Computed values

r2SCAN gives a P antisite on the Ga site in zinc-blende gallium phosphide (F4̄3m) (μ_tot(q = 0) = 0 μB, μ_tot(q = -1) = 1 μB) a configuration coordinate displacement ΔQ for the 0/-1 transition of 2.09 amu^½ Å and a max. atomic displacement, 0/-1 of 0.22 angstrom. DD-PBE0 on HSE06 geometries predicts that a complex of a F atom occupying an O lattice site and an O monovacancy in α-quartz germania (charge 0, spin 1/2, about C1 symmetry, nucleus: Ge with 3 O at 1.78 to 1.79 Å, with the most spin) (remark: this charge is never the stable one; the isotropic part lacks core polarization) has a ⁷³Ge isotropic HF parameter a of -552 MHz and a ⁷³Ge anisotropic hf coupling A_aniso (A∥ = A_iso + 2A_aniso) of -12.5 MHz.